thermal atomic layer deposition of Mo on Mo(321) using Mo((CH3)3CN)2(N(CH3)2)2 followed by CH3OH (doses: 10 Pa for 2 s then 100 Pa for 10 s, with 5 s purges) was studied in a mean-field microkinetic model on r2SCAN+rVV10//rev-vdW-DF2 (worse than guessing on published processes) (remark: this model missed its lab check; every site acts as a step edge in the model; the model has no sink for the precursor's carbon, so any that stays limits growth; saturation is unsure, as dense layers rebuild the surface; no growth of Mo, with solid C favoured; that may be false, as this functional puts deposition too far uphill), where its net Mo growth per cycle (100 °C) equals 0.00 atoms/nm², its net Mo growth per cycle (200 °C) equals 0.00 atoms/nm², its net Mo growth per cycle (300 °C) equals 0.00 atoms/nm² and its net Mo growth per cycle (400 °C) equals 0.00 atoms/nm².